Calculated properties

| formula | symmetry | system | functional | result |
|---|---|---|---|---|
| Mg2AgGa3 | Pmm2, no. 25 | (010) facet | r2SCAN meta-GGA | specific surface energy 0.7 J/m^2 |
| Cu2CdSnSe2S2 | C2, no. 5 | (100) facet | HSE06, as a correction to r2SCAN+rVV10 | ionization energy (HSE06) 5.41 eV; EA (HSE06, most stable surface) 4.53 eV |